Simulation summary

We ran r2SCAN+U on Cl5 K1 U1 [#15] and found that its dNN(U–Cl) is 2.57 Å and its dNN(K–Cl) is 3.14 Å.
When Na4La2Br9 [P-3c1] is calculated with r2SCAN+rVV10, the dNN(Na–Br) is 2.91 Å and the dNN(La–Br) is 2.96 Å.
When Al1 Ga2 Y6 [#71] is calculated with r²SCAN, the Ga–Ga nearest-neighbor distance is 2.52 Å, the dNN(Y–Ga) is 2.87 Å and the dNN(Y–Al) is 3.16 Å.
When Al1 Cr4 Te8 [#216] is calculated with r2SCAN+rVV10, the dNN(Al–Te) is 2.62 Å and the dNN(Cr–Te) is 2.69 Å.
We ran r²SCAN on CaMgAg [Pnma] and found that its dNN(Mg–Ag) is 2.86 Å and its dNN(Ca–Ag) is 3.19 Å.
When Al3 Ge4 Mg1 Sr2 [#115] is calculated with r²SCAN, the dNN(Al–Ge) is 2.55 Å, the dNN(Mg–Ge) is 2.71 Å and the dNN(Sr–Ge) is 3.34 Å.
We ran r2SCAN+rVV10 on K1 Mg1 Sb1 Te3 [#11] and found that its dNN(Mg–Te) is 2.78 Å, its dNN(Sb–Te) is 2.85 Å and its dNN(K–Te) is 3.56 Å.
When Sc3Ni2Rh [P4/mmm] is calculated with r²SCAN, the dNN(Sc–Ni) is 2.73 Å and the dNN(Sc–Rh) is 2.77 Å.
We ran r²SCAN on Mn1 Nb1 Ti1 [#74] and found that its dNN(Nb–Mn) is 2.56 Å and its dNN(Ti–Mn) is 2.92 Å.
We ran r²SCAN on Ir1 Mn1 Zn4 [#63] and found that its Zn–Zn nearest-neighbor distance is 2.43 Å and its dNN(Mn–Ir) is 2.68 Å.
When F1 O5 V3 [#7] is calculated with r2SCAN+U, the dNN(V–O) is 1.72 Å and the dNN(V–F) is 2.07 Å.
When Au1 Bi1 C2 Y4 [#187] is calculated with r²SCAN, the dNN(Y–C) is 2.47 Å, the dNN(Y–Au) is 3.03 Å and the dNN(Y–Bi) is 3.36 Å.